compound; space group; system; expt.; method; remark; ρ(300 K) [uOhm cm]
Ag₃Al; Pmm2, No. 25; fixed Ag₃In cell; unstrained Ag3Al (P4332): resistivity = 36.4 μΩ cm (298 K, printed as conductivity); DFT (r2SCAN); doubtful: the cells may differ in a second way, such as a distortion that only some of them made, so their differences needn't come from the stated change; 10.6
PtRhSi; F-43m, No. 216; -; -; DFT (r2SCAN); -; 3.4
GeSiVW; Pmm2, No. 25; -; -; DFT (PBEsol); -; 22.0
NbCoP; P-62m; -; -; DFT (r2SCAN); -; 97.9
Mo₂TaVW₄; P-4m2, No. 115; -; -; DFT (PBEsol); -; 4.7
AgCu₃Y₂; P4mm, No. 99; -; -; DFT (r2SCAN); -; 20.1
PPtSr; P-6m2, No. 187; -; -; DFT (r2SCAN); -; 28.1
CaZn2Sn; Fm-3m; -; -; DFT (r2SCAN); -; 17.6
GaLa₃O; Pm-3m, No. 221; -; -; DFT (r2SCAN); -; 28.5
CHf₂Ir₆; Fm-3m, No. 225; -; -; DFT (r2SCAN); -; 21.0
Au₂In₃Sn; P-4m2, No. 115; -; -; DFT (PBEsol); -; 12.4
C₂NbTa₂W; Pm, No. 6; -; -; DFT (r2SCAN); -; 18.1
Au₃Ca₂Sr; P4/mmm, No. 123; -; -; DFT (r2SCAN); -; 13.4
Nb₂P₄WZr; Pmm2, No. 25; -; -; DFT (r2SCAN); -; 55.6
SrCaCu2; Amm2; -; -; DFT (PBEsol); -; 12.3
BaIrLa; P3m1, No. 156; -; -; DFT (r2SCAN); -; 36.0